Crystal; Space group; System; Method; Remark; Result
bulk BAs (F-43m) in which Be substitutes for 6.25% of the B (N_Be = 2.3×10²¹ cm⁻³); -; periodic neutral impurities, r2SCAN lattice of the undoped host, spin-orbit coupling neglected; TASK on r2SCAN geometries; the same calculation in HSE06 missed its lab check; "calculated change in E_g on adding as many holes to the undoped host in jellium 0.039 eV; optical effective mass m*_opt of the dopant-free host with as many holes and a uniform neutralizing background 0.343 mₑ; unscreened plasma energy of the pristine host with as many holes and a uniform compensating background charge 3.03 eV"
monoclinic ZrO2; P21/c; Cr on Zr's site, charge 0, spin 1, about C1 symmetry; PBEsol on HSE06 geometries; -; "sum of Cr atomic spin populations 1.94 electrons; sum of O atomic spin populations 0.02 electrons; sum of Zr atomic spin populations 0.04 electrons"
amorphous InGaZnO4 (cooled at 270 K/ps); -; "Zn atom (neighbours O at 1.90, 2.00 and 2.04 Å; H at 1.66 Å; nearest metal Ga at 2.80 Å; 1.66 Å from the defect) at an O vacancy with one H 3.5 Å away (charge -1; as H on metal; the missing O was bonded to 1 In and 3 Zn; the metals nearest to the vacant site are In at 1.6 Å, In at 1.8 Å, Zn at 2.0 Å, Zn at 3.6 Å and In at 3.9 Å)"; DFT (r2SCAN); "not checked against measurements; a learned potential made the glass; metals trap two of the electrons, and in HSE06 such forms are almost never as stable as charge +1; includes a lasting rearrangement of the glass; without the cell's charged background, about 0.2 eV higher per unit of positive charge; with the core hole its sign may differ"; "ΔE_B(Zn 1s, initial state) with respect to the pristine-film Zn average 0.79 eV; defect-induced initial-state shift in the Zn 1s binding energy of the same atom 0.54 eV"
SiCl₄ on Ni/Si-terminated NiSi(111) with 1.9 dmap nm⁻² preadsorbed; -; 1.54 nm² cell, dmap: 1-dimethylamino-2-propoxide; r2SCAN+rVV10//rev-vdW-DF2; "the same calculation in rev-vdW-DF2 missed its lab check on clean surfaces; the layer has a lower arrangement that the search missed; the clean surface's cell may differ in width"; ΔE_ads relative to the clean surface (positive = weaker adsorption) -0.03 eV
ZB GaN containing 4.17% beryllium and 4.17% zirconium (cation basis); -; cell and ions relaxed to zero stress, single Ga₄₄Be₂Zr₂N₄₈ SQS cell; r2SCAN+rVV10; -; "effective coordination number of N 4.0; average first-shell bond length of N 1.944 Å"
gaseous GeMe3(NSi2H6); -; name: (disilylamino)trimethylgermane; binary-encounter-Bethe (BEB) theory on G0W0 levels//ωB97X-D3(BJ); not checked against measurements; "total ionization cross section at an incident electron energy of 10 eV 0.0874 Å²; total ionization cross section at an incident electron energy of 12 eV 0.682 Å²; total ionization cross section at an incident electron energy of 15 eV 3.41 Å²; total ionization cross section at an incident electron energy of 20 eV 9.44 Å²; total ionization cross section at an incident electron energy of 30 eV 17.6 Å²; total ionization cross section at an incident electron energy of 50 eV 23.3 Å²"
hydroxylated anatase TiO₂(001) with 4.7 terminal OH/nm²; -; reaction OH* + N2H4 → NHNH2* + H2O (surface group's replacement), 1.28 nm² surface cell; r2SCAN+rVV10; not checked against measurements; "adsorption energy before reaction (negative if bound) -1.12 eV; reaction energy with both reactants and products at infinite separation 0.32 eV; reaction energy at the most stable site found, from separated reactants to separated products -0.05 eV; pre-desorption reaction energy, from separated reactants to adsorbed products -0.40 eV; desorption energy E_des (gaseous product) 0.72 eV"
amorphous Ga-Zn oxide (Ga:Zn = 1:2); -; "O atom (bonded to 2 Ga and 1 Zn; 3.45 Å from the defect) at an O vacancy (charge +2; the missing O was bonded to 1 Ga and 3 Zn; nearest metals Zn at 2.3 Å, Zn at 2.4 Å, Zn at 2.7 Å, Ga at 3.0 Å and Ga at 3.5 Å)"; DFT (r2SCAN); "not checked against measurements; a learned potential made the glass; without the cell's charged background, about 0.2 eV higher per unit of positive charge; with the core hole its sign may differ"; "ΔE_B(O 1s, initial state) with respect to the pristine-film O average 0.58 eV; defect-induced initial-state shift in the O 1s binding energy of the same atom 0.05 eV"
Mo/Zn(2 ML)/Cu(100) (single adatom, pseudomorphic film); -; -; r2SCAN+rVV10; "a lower site may have been missed; the adatom is metastable, as it's lower once it enters or rearranges the surface; the adatom is partly embedded, or the surface buckles under it; probably depends on the cell's size; functionals disagree on its spin; the added element's arrangement is assumed"; "nearest Zn neighbor distance at the minimum-energy binding site 2.53 Å; vertical distance above the outermost atom of the clean surface, at the minimum-energy site 1.59 Å; Bader charge at the most stable site 0.29 e; unsigned Hirshfeld spin moment of the adatom in its ground-state adsorption site 3.41 μB"
amorphous 2:1:1 indium-gallium-zinc oxide; -; "In atom (bonded to 5 O; 3.07 Å from the defect) at an O vacancy holding one H (charge -1; as H on metal; the missing O was bonded to 1 In, 1 Ga and 1 Zn; nearest metals Ga at 1.5 Å, In at 1.8 Å, Zn at 2.1 Å, In at 3.6 Å and In at 3.6 Å)"; DFT (r2SCAN); "such values missed their lab check, which had only other elements; a learned potential made the glass; it may ionize in a larger cell; metals trap two of the electrons, and in HSE06 such forms are almost never as stable as charge +1; the sign means little, as η is near 1"; "QCC C_Q for In-115 -143 MHz; electric-field-gradient (EFG) asymmetry η 0.93"
aqueous cleavage of the Ti-N bond of Ti(OOH)(OH)2-NHTi(OH)3 (a cluster model of titanium nitride in peroxide) by HF; -; 3 additional explicit H₂O, etchant at 1 mol L⁻¹, path starting with binding of the new group at the metal center; r2SCAN-D4/SMD//B3LYP-D4; "this method missed its lab check; includes the metal's uptake of water; the metal may hold too few waters; forms with a further bridge, which can be much lower, were left out"; "ΔG(separated reactants → reactant complex) at 25 °C -18.0 kJ mol⁻¹; ΔG‡(TS1) vs. separated reactants (Ti–F formation, 25 °C) -3.7 kJ mol⁻¹; Gibbs free energy of the intermediate (bond intact, new non-water ligand on the metal) relative to the separated reactants at 25 °C -27.8 kJ mol⁻¹; free energy of the second transition state (Ti–N bond breaking) relative to the isolated reactants at 25 °C -22.9 kJ mol⁻¹; relative Gibbs energy of the post-reaction complex (25 °C, separated reactants as zero) -121.8 kJ mol⁻¹"
reaction C6H6* → cyclo[CCHCHCHCHCH]* + H* on Ru/Si-terminated CsCl-type RuSi(110) precovered with 14.4 Si per nm²; -; surface cell area 0.97 nm²; rev-vdW-DF2; this method missed its lab check on clean surfaces' barriers; "E_a from the adsorbed reactant 1.37 eV; transition-state energy relative to the gas-phase reactant 0.85 eV"
magnesium oxide; -; magnesium-site rhenium (ReMg), charge +2, spin 3/2, about Oh symmetry, nucleus: Re with 6 O at 2.04 Å, part of the defect and with the most spin; hybrid DFT (HSE06); "transition-metal guests' couplings missed their lab check; the orbital term is left out, and may be large"; anisotropic ¹⁸⁷Re hyperfine constant b (A∥ = a + 2b) 0.00 MHz
the reaction SiH3Cl* → SiH2Cl* + H* on Co/Si-terminated CoSi(100) precovered with 8.5 Cl per nm²; -; 1.17 nm² cell; harmonic transition-state theory on optB88-vdW//rev-vdW-DF2; "the same calculation in rev-vdW-DF2 missed its lab check on clean surfaces' barriers; the surface itself rearranges"; log10(reaction probability per collision from the gas) at 300 °C, site blocking by the layer ignored -11.1
a CuInP2S6-type monolayer of CuInP2Se6; -; at +1% biaxial strain, relaxed from a polar start, dipole pointing up; r2SCAN+rVV10; not checked against measurements; "lattice constant a 6.480 Å; thickness t between the top and bottom planes of atoms 3.49 Å; out-of-plane 2D polarization (positive upward) 3.3 pC/m; ΔV (vacuum above minus vacuum below) 0.373 V; average in-plane 2D stress (tensile positive) 0.82 N/m"
gallium nitride; -; lithium–zinc complex (LiGa–ZnGa), overall spin moment 2 μB when the defect charge is +1, 1 μB when it is 0; r2SCAN + one-dimensional multiphonon theory with HSE06 coupling; "the spin is unsure; from an extrapolated curve; such values missed their lab check badly, and real capture can be far faster"; direct multiphonon hole capture cross-section at room temperature, charge state 0 2.1e-18 cm²
α-Al₂O₃(0001), initially bare, with O replaced by 2 F at 5.1 per nm²; -; recoil ejection of AlF from the surface, kick along the outward surface normal applied to AlF as a unit, bridging ligands included, 2 Al-O, 2 Al-F and 1 F-Al surface bonds, Al 1.70 Å beneath the topmost atom, 1.37 nm² supercell, T = 0 K; DFT (r2SCAN); not checked against measurements; single-point removal energy of neutral AlF with no geometry optimization 12.82 eV
the reaction Mo((CH3)3CN)2(N(CH3)2)2* → Mo((CH3)3CN)2(N(CH3)2)* + N(CH3)2* on Mo(110) precovered with 9.1 CO per nm²; -; 1.75 nm² cell; harmonic transition-state theory on RPBE//rev-vdW-DF2; "any barrier to entering the layer is left out; may be too fast, as any rise to the separated fragments isn't counted"; log10(reaction probability per collision from the gas) at 300 °C, site blocking by the layer ignored -26.3
reaction HfCp2(NH)* → HfCp2N* + H* on Hf/N-terminated HfN(100); -; -; rev-vdW-DF2; -; "N-H bond length in the transition state (breaking bond) 1.46 Å; imaginary frequency of the transition state (magnitude, rigid slab) 1313 cm-1; Bader charge on the adsorbate in the transition state (net) -0.96 e; ΔE_ZPE‡ for the forward reaction -0.11 eV"
Mo(110)/w-Al₀.₆₇Sc₀.₃₃N(0001)/Mo(110) capacitor in short circuit; -; 8 cation planes thick, ordered alloy with zigzag chains of the rarer cation, bcc Mo strained to fit the film, single domain, with Ti in place of the metal of the electrode's first plane at its top interface, polarized away from the top interface; LDA on r2SCAN+rVV10 geometries; not checked against measurements; ΔΦ_Bn at the top interface vs. the unmodified interface -0.45 eV
hafnium silicate; #141; hafnium-site vanadium, charge -2, spin 3/2, about C2v symmetry, nucleus: Si with 4 O at 1.60 to 1.64 Å, 3.73 Å from the atom with the most spin, mean of 2 alike; hybrid DFT (HSE06); -; "N↑ − N↓ in the atom's Voronoi cell 0.005 electrons; net s-electron spin within the atom's projector augmented-wave sphere 0.002 electrons; PAW-sphere p spin population of the atom 0.002 electrons; d-orbital spin population in the atom's PAW sphere 0.001 electrons"
β-silicon nitride; -; silicon-site iridium (IrSi), charge -2, spin 1/2, about C1 symmetry, nucleus: Si with 4 N at 1.63 to 1.75 Å, 3.16 Å from the atom with the most spin; PBEsol on HSE06 geometries; "the ground state is unsure; the isotropic part lacks core polarization"; "²⁹Si isotropic hf coupling (A_xx + A_yy + A_zz)/3 -9.73 MHz; ²⁹Si anisotropic hyperfine parameter b (with A∥ = a + 2b) -1.14 MHz"
pre-reactive complex for the protonolysis reaction W(NH₂)Cl₄ + NH₃ → W(NH₂)₂Cl₃ + HCl in the gas phase; -; doublet spin state; ωB97X-D3(BJ); -; "H–Cl separation for the bond created by the reaction 2.66 Å; bond order (Mayer) of the H–Cl bond formed on going from reactants to products 0.00"
Pca2₁ ZrO₂ with 6.25% Sn on the cation sites; -; coherent with the (001) plane of the polar phase at +2% biaxial strain, in its own most stable orientation, one SQS supercell (Zr₃₀Sn₂O₆₄); DFT (PBEsol); not checked against measurements; relative energy with respect to the ferroelectric Pca2_1 film -11.0 meV per formula unit
amorphous oxide of In and Zn in the atomic ratio 1:2; -; "O atom (bonded to 4 Zn; 3.12 Å from the defect) at an O vacancy (charge 0; the missing O was bonded to 1 In and 2 Zn; nearest metals Zn at 1.6 Å, Zn at 1.6 Å, In at 1.9 Å, Zn at 3.3 Å and Zn at 3.4 Å)"; HSE06 on r2SCAN geometries; "such values missed their lab check; a learned potential made the glass"; C_Q (e²qQ/h) of ¹⁷O -3.40 MHz
Zn adatom on the Ru(0001) surface with an initial Zn areal density of 15.7 nm⁻²; -; surface cell area 1.59 nm²; rev-vdW-DF2; this method missed its lab check on clean surfaces; adsorption energy (negative values indicate binding) -0.57 eV
amorphous SiO₂ bearing 1.4 free OH groups per nm²; -; reaction Si(hfac)4* + 4 H* (on O) → Si vacancy holding 4 H + Si(hfac)4(g) at a top Si atom (originally bonded to 4 O), 1.45 nm² surface cell; rev-vdW-DF2//r2SCAN+rVV10; "not checked against measurements; a state may be metastable; another Si also takes a fifth neighbour, which the equation doesn't show; crowded by its periodic images; one patch of a glass that a learned potential made; the site is in a strained three-membered ring; the surface is metastable, as it has a lower form"; desorption energy of the volatile etch product 1.35 eV
tetragonal (P42/nmc) HfO2 with Ba on 6.25% of the cation sites and compensating vacancies on 3.12% of the O sites; -; clamped to the polar phase's (111) plane at +2% biaxial strain, in its own lowest orientation, one quasi-random Hf30Ba2O62 cell; DFT (PBEsol); "not checked against measurements; the tetragonal cell is distorted, and is tetragonal only on average"; "shortest pseudocubic lattice parameter 5.127 Å; b_pc (a_pc ≤ b_pc ≤ c_pc) 5.132 Å; longest pseudocubic lattice parameter 5.260 Å"
elementary step CH₂CHCH* → CHCHCH* + H* on the Al/Cu-terminated η2-CuAl(001) surface, with cell axes ordered b < c < a; -; -; r2SCAN+rVV10//rev-vdW-DF2; not checked against measurements; surface reaction energy ΔE, each adsorbate in its own cell 0.34 eV
BAs (F-43m) with Be replacing 1.56% of the B atoms (5.7×10²⁰ cm⁻³); -; periodic neutral impurities, r2SCAN lattice of the undoped host, spin-orbit coupling neglected; DFT (r2SCAN); the same calculation in HSE06 missed its lab check; calculated ΔE_g on doping (host-like band edges) -0.043 eV
atomic I adsorbed on Si-terminated CoSi2(111) precovered with 2.7 Me-amd per nm²; -; 1.49 nm² cell, Me-amd: N,N'-dimethylacetamidinate; RPBE//rev-vdW-DF2; "the same calculation in rev-vdW-DF2 missed its lab check on clean surfaces; the layer rearranges into a lower form than its reference; the layer has a lower arrangement that the search missed"; adsorption energy (negative values indicate binding) -1.90 eV
monoclinic hafnium oxide; #14; vacancy–hydrogen complex (V_Hf–Hᵢ), overall spin moment 0 μB when the defect charge is -1, 1 μB when it is -2, metastable arrangement when it is -2; HISS; "a lower electronic state was found; one charge is never the lowest (negative U); one vibration describes it poorly; the host also self-traps holes; such barriers missed their lab check, and real ones can be far lower"; classical hole capture barrier at charge -2 from the configuration coordinate diagram 0.66 eV